First-principles data

At the r²SCAN+rVV10 shifted to the HSE06 gap level, NdSeCl (Pnma) (remark: 4f levels left out) shows a lowest photon energy with direct absorption coefficient α_dir ≥ 1 μm⁻¹ of 3.19 eV, a calculated absorption onset energy minus bandgap of 0.17 eV, a lowest photon energy with direct absorption coefficient α_dir ≥ 10 μm⁻¹ of 3.60 eV, a linear absorption coefficient (direct transitions, 589 nm) of 0.00 per μm and an ideal solar cell efficiency for a 0.5 μm thick absorber with direct absorption only of 2.6 %. At the r²SCAN+rVV10 shifted to the HSE06 gap level, C3H8AgN5O2 (P21) shows a lowest photon energy with direct absorption coefficient α_dir ≥ 1 μm⁻¹ of 3.53 eV, a calculated absorption onset energy minus bandgap of 0.02 eV, a lowest photon energy with direct absorption coefficient α_dir ≥ 10 μm⁻¹ of 3.92 eV, a linear absorption coefficient (direct transitions, 589 nm) of 0.00 per μm and an ideal solar cell efficiency for a 0.5 μm thick absorber with direct absorption only of 1.2 %. At the r²SCAN+rVV10 shifted to the HSE06 gap level, CaAu2F12 (P-4m2) shows a lowest photon energy with direct absorption coefficient α_dir ≥ 1 μm⁻¹ of 3.98 eV, a calculated absorption onset energy minus bandgap of 0.18 eV, a lowest photon energy with direct absorption coefficient α_dir ≥ 10 μm⁻¹ of 4.24 eV, a linear absorption coefficient (direct transitions, 589 nm) of 0.00 per μm and an ideal solar cell efficiency for a 0.5 μm thick absorber with direct absorption only of 0.1 %. At the r²SCAN shifted to the HSE06 gap level, Ba2YF7 (Pnma) shows a lowest photon energy with direct absorption coefficient α_dir ≥ 1 μm⁻¹ of 8.55 eV, a calculated absorption onset energy minus bandgap of 0.28 eV, a lowest photon energy with direct absorption coefficient α_dir ≥ 10 μm⁻¹ of 9.72 eV, a linear absorption coefficient (direct transitions, 589 nm) of 0.00 per μm and an ideal solar cell efficiency for a 0.5 μm thick absorber with direct absorption only of 0.0 %. According to r²SCAN shifted to the HSE06 gap, K2Sr2UO6 (C2/m) has a lowest photon energy with direct absorption coefficient α_dir ≥ 1 μm⁻¹ of 4.86 eV, a calculated absorption onset energy minus bandgap of 0.60 eV, a lowest photon energy with direct absorption coefficient α_dir ≥ 10 μm⁻¹ of 5.18 eV, a linear absorption coefficient (direct transitions, 589 nm) of 0.00 per μm and an ideal solar cell efficiency for a 0.5 μm thick absorber with direct absorption only of 0.0 %. At the r²SCAN+rVV10 shifted to the HSE06 gap level, Rb3Ca2Br3Cl4 (Immm) shows a lowest photon energy with direct absorption coefficient α_dir ≥ 1 μm⁻¹ of 6.03 eV, a calculated absorption onset energy minus bandgap of 0.35 eV, a lowest photon energy with direct absorption coefficient α_dir ≥ 10 μm⁻¹ of 6.76 eV, a linear absorption coefficient (direct transitions, 589 nm) of 0.00 per μm and an ideal solar cell efficiency for a 0.5 μm thick absorber with direct absorption only of 0.0 %. At the r²SCAN+rVV10 shifted to the HSE06 gap level, SrAl2Te2Se2 (Cccm) shows a lowest photon energy with direct absorption coefficient α_dir ≥ 1 μm⁻¹ of 3.64 eV, a calculated absorption onset energy minus bandgap of 0.75 eV, a lowest photon energy with direct absorption coefficient α_dir ≥ 10 μm⁻¹ of 3.87 eV, a linear absorption coefficient (direct transitions, 589 nm) of 0.00 per μm and an ideal solar cell efficiency for a 0.5 μm thick absorber with direct absorption only of 0.6 %. According to r²SCAN+rVV10 shifted to the HSE06 gap, C15H9NO4S (P-1) has a lowest photon energy with direct absorption coefficient α_dir ≥ 1 μm⁻¹ of 3.31 eV, a calculated absorption onset energy minus bandgap of 0.15 eV, a lowest photon energy with direct absorption coefficient α_dir ≥ 10 μm⁻¹ of 3.44 eV, a linear absorption coefficient (direct transitions, 589 nm) of 0.00 per μm and an ideal solar cell efficiency for a 0.5 μm thick absorber with direct absorption only of 2.1 %. According to r²SCAN+rVV10 shifted to the HSE06 gap, C12H12CuN2O7S (P-1) has a lowest photon energy with direct absorption coefficient α_dir ≥ 1 μm⁻¹ of 3.60 eV, a calculated absorption onset energy minus bandgap of 0.10 eV, a lowest photon energy with direct absorption coefficient α_dir ≥ 10 μm⁻¹ of 3.92 eV, a linear absorption coefficient (direct transitions, 589 nm) of 0.00 per μm and an ideal solar cell efficiency for a 0.5 μm thick absorber with direct absorption only of 0.7 %. At the r²SCAN shifted to the HSE06 gap level, Lu2Ta2O7Cl2 (C2/m) shows a lowest photon energy with direct absorption coefficient α_dir ≥ 1 μm⁻¹ of 4.78 eV, a calculated absorption onset energy minus bandgap of 0.24 eV, a lowest photon energy with direct absorption coefficient α_dir ≥ 10 μm⁻¹ of 5.56 eV, a linear absorption coefficient (direct transitions, 589 nm) of 0.00 per μm and an ideal solar cell efficiency for a 0.5 μm thick absorber with direct absorption only of 0.0 %. At the r²SCAN+rVV10 shifted to the HSE06 gap level, C13H11N (P21) shows a lowest photon energy with direct absorption coefficient α_dir ≥ 1 μm⁻¹ of 3.96 eV, a calculated absorption onset energy minus bandgap of 0.08 eV, a lowest photon energy with direct absorption coefficient α_dir ≥ 10 μm⁻¹ of 4.01 eV, a linear absorption coefficient (direct transitions, 589 nm) of 0.00 per μm and an ideal solar cell efficiency for a 0.5 μm thick absorber with direct absorption only of 0.0 %. According to r²SCAN+U shifted to the HSE06 gap, perovskite TmVO3 (remark: 4f levels left out) has a lowest photon energy with direct absorption coefficient α_dir ≥ 1 μm⁻¹ of 3.03 eV, a calculated absorption onset energy minus bandgap of 0.14 eV, a lowest photon energy with direct absorption coefficient α_dir ≥ 10 μm⁻¹ of 3.27 eV, a linear absorption coefficient (direct transitions, 589 nm) of 0.00 per μm and an ideal solar cell efficiency for a 0.5 μm thick absorber with direct absorption only of 3.5 %. According to r²SCAN shifted to the HSE06 gap+SOC, TlSb(SO4)2 (P-3) has a lowest photon energy with direct absorption coefficient α_dir ≥ 1 μm⁻¹ of 5.04 eV, a calculated absorption onset energy minus bandgap of 0.07 eV, a lowest photon energy with direct absorption coefficient α_dir ≥ 10 μm⁻¹ of 5.06 eV, a linear absorption coefficient (direct transitions, 589 nm) of 0.00 per μm and an ideal solar cell efficiency for a 0.5 μm thick absorber with direct absorption only of 0.0 %. At the r²SCAN+rVV10 shifted to the HSE06 gap level, C8H8Cl3N3O4S2 (P-1) shows a lowest photon energy with direct absorption coefficient α_dir ≥ 1 μm⁻¹ of 4.36 eV, a calculated absorption onset energy minus bandgap of 0.04 eV, a lowest photon energy with direct absorption coefficient α_dir ≥ 10 μm⁻¹ of 4.37 eV, a linear absorption coefficient (direct transitions, 589 nm) of 0.00 per μm and an ideal solar cell efficiency for a 0.5 μm thick absorber with direct absorption only of 0.0 %. According to r²SCAN+U+rVV10 shifted to the HSE06 gap, MgV6O5F19 (P1) has a lowest photon energy with direct absorption coefficient α_dir ≥ 1 μm⁻¹ of 3.11 eV, a calculated absorption onset energy minus bandgap of 0.12 eV, a lowest photon energy with direct absorption coefficient α_dir ≥ 10 μm⁻¹ of 3.77 eV, a linear absorption coefficient (direct transitions, 589 nm) of 0.00 per μm and an ideal solar cell efficiency for a 0.5 μm thick absorber with direct absorption only of 1.8 %. According to r²SCAN+rVV10 shifted to the HSE06 gap, SrHAt (P4/nmm) has a lowest photon energy with direct absorption coefficient α_dir ≥ 1 μm⁻¹ of 3.95 eV, a calculated absorption onset energy minus bandgap of 0.31 eV, a lowest photon energy with direct absorption coefficient α_dir ≥ 10 μm⁻¹ of 4.47 eV, a linear absorption coefficient (direct transitions, 589 nm) of 0.00 per μm and an ideal solar cell efficiency for a 0.5 μm thick absorber with direct absorption only of 0.1 %. At the r²SCAN shifted to the HSE06 gap level, barium orthogermanate (P21/m) shows a lowest photon energy with direct absorption coefficient α_dir ≥ 1 μm⁻¹ of 5.69 eV, a calculated absorption onset energy minus bandgap of 0.09 eV, a lowest photon energy with direct absorption coefficient α_dir ≥ 10 μm⁻¹ of 6.48 eV, a linear absorption coefficient (direct transitions, 589 nm) of 0.00 per μm and an ideal solar cell efficiency for a 0.5 μm thick absorber with direct absorption only of 0.0 %. According to r²SCAN shifted to the HSE06 gap, Ag5BiF8 (I-4) has a lowest photon energy with direct absorption coefficient α_dir ≥ 1 μm⁻¹ of 3.70 eV, a calculated absorption onset energy minus bandgap of 0.30 eV, a lowest photon energy with direct absorption coefficient α_dir ≥ 10 μm⁻¹ of 4.20 eV, a linear absorption coefficient (direct transitions, 589 nm) of 0.00 per μm and an ideal solar cell efficiency for a 0.5 μm thick absorber with direct absorption only of 0.5 %. According to r²SCAN+rVV10 shifted to the HSE06 gap, C22H28F2O9 (C2) has a lowest photon energy with direct absorption coefficient α_dir ≥ 1 μm⁻¹ of 5.00 eV, a calculated absorption onset energy minus bandgap of 0.00 eV, a lowest photon energy with direct absorption coefficient α_dir ≥ 10 μm⁻¹ of 5.36 eV, a linear absorption coefficient (direct transitions, 589 nm) of 0.00 per μm and an ideal solar cell efficiency for a 0.5 μm thick absorber with direct absorption only of 0.0 %. According to r²SCAN shifted to the HSE06 gap, neptunium trioxide (I4/mcm) has a lowest photon energy with direct absorption coefficient α_dir ≥ 1 μm⁻¹ of 4.34 eV, a calculated absorption onset energy minus bandgap of 0.98 eV, a lowest photon energy with direct absorption coefficient α_dir ≥ 10 μm⁻¹ of 4.42 eV, a linear absorption coefficient (direct transitions, 589 nm) of 0.00 per μm and an ideal solar cell efficiency for a 0.5 μm thick absorber with direct absorption only of 0.0 %. At the r²SCAN shifted to the HSE06 gap level, Sr7CaPt2O12 (R32) shows a lowest photon energy with direct absorption coefficient α_dir ≥ 1 μm⁻¹ of 4.23 eV, a calculated absorption onset energy minus bandgap of 0.19 eV, a lowest photon energy with direct absorption coefficient α_dir ≥ 10 μm⁻¹ of 4.52 eV, a linear absorption coefficient (direct transitions, 589 nm) of 0.00 per μm and an ideal solar cell efficiency for a 0.5 μm thick absorber with direct absorption only of 0.0 %. According to r²SCAN+U shifted to the HSE06 gap, NiGaCrO4 (Imma) has a lowest photon energy with direct absorption coefficient α_dir ≥ 1 μm⁻¹ of 4.61 eV, a calculated absorption onset energy minus bandgap of 0.68 eV, a lowest photon energy with direct absorption coefficient α_dir ≥ 10 μm⁻¹ of 5.31 eV, a linear absorption coefficient (direct transitions, 589 nm) of 0.00 per μm and an ideal solar cell efficiency for a 0.5 μm thick absorber with direct absorption only of 0.0 %. At the r²SCAN+U shifted to the HSE06 gap level, LiMnFeF6 (P321) shows a lowest photon energy with direct absorption coefficient α_dir ≥ 1 μm⁻¹ of 3.20 eV, a calculated absorption onset energy minus bandgap of 0.04 eV, a lowest photon energy with direct absorption coefficient α_dir ≥ 10 μm⁻¹ of 3.28 eV, a linear absorption coefficient (direct transitions, 589 nm) of 0.00 per μm and an ideal solar cell efficiency for a 0.5 μm thick absorber with direct absorption only of 2.3 %. At the r²SCAN+U shifted to the HSE06 gap level, ZnCoGeO4 (Cmcm) shows a lowest photon energy with direct absorption coefficient α_dir ≥ 1 μm⁻¹ of 3.76 eV, a calculated absorption onset energy minus bandgap of 1.00 eV, a lowest photon energy with direct absorption coefficient α_dir ≥ 10 μm⁻¹ of 4.56 eV, a linear absorption coefficient (direct transitions, 589 nm) of 0.00 per μm and an ideal solar cell efficiency for a 0.5 μm thick absorber with direct absorption only of 0.8 %.